Calculated properties

With r2SCAN, we obtain for OScTi in P4/nmm a volume of 13 Å³ per atom. With PBEsol, we obtain for AgIr2Sc3 in Cmmm a lowest optical phonon at the zone centre (negative if imaginary) of 46.88 cm⁻¹, an electron-phonon coupling constant λ of 0.240 and an electrons' mean free path at 300 K of 11.17 nm. With revTPSS, we obtain for ordered Ga0.25Al0.75Sb in P-4m2 a calculated band gap of 0.9 eV. Calculations on BiCu4In4Sb3 in P-43m with AM05 yield a volume of 22 Å³ per atom. Calculations on HgMg4STe4 in R3m with PET-MAD-S 1.6 (machine-learned potential) yield a formation energy of -1.0 eV per atom. Calculations on YBiS2Se in P2/m with PET-OMAD-S+D3(BJ) (machine-learned potential) yield a shear modulus (Hill average) of 19.89 GPa, a Young's modulus (Hill average) of 50.82 GPa, a highest zone-centre vibration of the computed cell of 276.7 cm⁻¹, an energy of mixing from Bi2S2Se and Y2S2Se in the R-3m structure of 17.33 meV/atom and a Poisson's ratio (Hill average) of 0.278. Calculations on Pt3Te2 in R32 with MS-B86bl yield a density of states within about 0.2 eV of the Fermi level of 0.301 states/eV per atom. With HSE06, we obtain for Zn7Se4S2Te in Cm a shortest distance from Zn to its first shell of neighbours of 2.346 Å and a longest distance from Zn to its first shell of neighbours of 2.636 Å. Calculations on GePdPt in F-43m with PET-OMat-S (machine-learned potential) yield a formation energy of -0.4 eV per atom. With LAK, we obtain for Au2BLaZn2 in P4/mmm (on the lattice of LaRh2Zn2B) a density of states within about 0.2 eV of the Fermi level of 0.497 states/eV per atom. Calculations on Nb2Zn in I4/mmm with PET-OMat-S (machine-learned potential) yield an elastic constant C44 of 64.11 GPa, a Poisson's ratio (Hill average) of 0.332, a longitudinal speed of sound in a polycrystal of 5.182 km/s, a transverse speed of sound in a polycrystal of 2.596 km/s and an elastic Debye temperature of 336.1 K. Calculations on ordered Sc0.5Al0.5N in Cmmm with HSE06 yield a volume of 13 Å³ per atom. Calculations on zinc-blende BP in F-43m (-3.6% biaxial strain in the (111) plane) with GW (G₀W₀@PBE) yield a calculated band gap of 1.6 eV. In the lab, unstrained BP (zincblende, F-43m) shows a band gap of 2.1 eV (300 K). With LDA, we obtain for Pt4Sb4ScY3 in P-43m a bulk modulus of 121 GPa. Calculations on Al3Ni2 in Immm (+1% biaxial strain in the (100) plane) with PET-MAD-S 1.6 (machine-learned potential) yield a volume of 13 Å³ per atom. Calculations on CuMnAs in P4/nmm (-3% biaxial strain in the (001) plane, other dimensions held) with CHGNet 0.3.0 (machine-learned potential) (remark: not the ground state) yield an energy relative to the unstrained cell of 10.51 meV/atom and a mean in-plane stress, positive in tension of -2.771 GPa.